DFT-PBE predicts that KAgSiF6 (F-43m) has a lowest optical phonon at the zone centre (negative if imaginary) of -38.65 cm⁻¹, a mean electronic relative permittivity of 2.030, a long-wavelength refractive index (mean over directions) of 1.425 and a birefringence (extraordinary less ordinary index) of 0.000.
rigid-ion Morse (force field) gives LiNbO3-type TiMgO3 a lowest optical phonon at the zone centre (negative if imaginary) of 210.9 cm⁻¹.
PBE+SOC predicts that Ca2SSe (P-6m2) has a lowest optical phonon at the zone centre (negative if imaginary) of 99.76 cm⁻¹.
DFT-PBE gives hexagonal MgCsCl3 (P6_3/mmc) a lowest optical phonon at the zone centre (negative if imaginary) of 30.06 cm⁻¹, a mean electronic relative permittivity of 2.624, a long-wavelength refractive index (mean over directions) of 1.620 and a birefringence (extraordinary less ordinary index) of 0.017.
PBE+D3(BJ) gives Sn4Se5S3 (Cm) (+1.5% uniaxial strain along [001]) a lowest optical phonon at the zone centre (negative if imaginary) of 58.69 cm⁻¹.
PET-OMat-S (machine-learned potential) gives Cu2Sc (I4/mmm) a lowest optical phonon at the zone centre (negative if imaginary) of 154.6 cm⁻¹.
PET-OMAD-S (machine-learned potential) gives hcp Ti (+0.5% uniaxial strain along [1-100]) a lowest optical phonon at the zone centre (negative if imaginary) of 127.2 cm⁻¹.
Stillinger-Weber (force field) predicts that a sheet of WSe2 has a lowest optical phonon at the zone centre (negative if imaginary) of 173.6 cm⁻¹.
SevenNet-l3i5 (machine-learned potential) gives Sc2GeSiO7 (Cm) a lowest optical phonon at the zone centre (negative if imaginary) of 89.67 cm⁻¹.
RPBE gives AlGaAs2 (P3m1) a lowest optical phonon at the zone centre (negative if imaginary) of 53.63 cm⁻¹.
DFT-r2SCAN predicts that Al3BiO6 (R3) has a lowest optical phonon at the zone centre (negative if imaginary) of 132.3 cm⁻¹.
PET-OMat-S (machine-learned potential) predicts that ZrGeH2 (Pmm2) (remark: doubtful: it relaxed to a cell whose proportions differ from the given one's by over 8%) has a lowest optical phonon at the zone centre (negative if imaginary) of -429.3 cm⁻¹.
BLYP predicts that pyrite-type OsS2 (Pa-3) has a lowest optical phonon at the zone centre (negative if imaginary) of 125.5 cm⁻¹.
PET-OMat-S (machine-learned potential) predicts that VHf3O8 (Amm2) has a lowest optical phonon at the zone centre (negative if imaginary) of -78.93 cm⁻¹.
DFT-PBE gives Ga2Sc3N5 (I4/mmm) (on the lattice of Sc3In2N5) a lowest optical phonon at the zone centre (negative if imaginary) of -164.0 cm⁻¹.
PET-OMAD-S (machine-learned potential) gives a sheet of W2Se3S (+2% biaxial strain in its plane) a lowest optical phonon at the zone centre (negative if imaginary) of 97.64 cm⁻¹.
DFT (LDA) gives ZnMg2O3 (P-3m1) a lowest optical phonon at the zone centre (negative if imaginary) of 148.5 cm⁻¹.
MACE-MPA-0 (machine-learned potential) predicts that FeMo3N4 (P2/m) has a lowest optical phonon at the zone centre (negative if imaginary) of 54.52 cm⁻¹.
MACE-MPA-0 (machine-learned potential) gives Eu3Pd4In4 (I-43m) a lowest optical phonon at the zone centre (negative if imaginary) of 32.12 cm⁻¹.
DFT-PBEsol gives Al2InP2As (P3m1) a lowest optical phonon at the zone centre (negative if imaginary) of 53.70 cm⁻¹.
SevenNet-l3i5 (machine-learned potential) gives Sr2GeReO6 (P-3m1) (remark: not the ground state) a lowest optical phonon at the zone centre (negative if imaginary) of -97.65 cm⁻¹.
DFT (LDA) gives Ga3AlP3Sb (P3m1) a lowest optical phonon at the zone centre (negative if imaginary) of 43.50 cm⁻¹.
PET-MAD-S 1.6 (machine-learned potential) gives Ga2AsSb (P3m1) a lowest optical phonon at the zone centre (negative if imaginary) of 56.77 cm⁻¹.
PET-OMat-S (machine-learned potential) predicts that L21 ZnNi2Ge (at 3 GPa) has a lowest optical phonon at the zone centre (negative if imaginary) of 150.4 cm⁻¹.